Calculated properties

Nb2Mo3Al [R-3m] / GGA-PBEsol / lowest optical phonon at the zone centre (negative if imaginary): 139.7 cm⁻¹ / resistivity from phonons at 300 K (in the basal plane): 16.60 μΩ cm / resistivity from phonons at 300 K (along c): 18.56 μΩ cm / electron-phonon coupling constant λ: 0.272 / electrons' mean free path at 300 K: 8.391 nm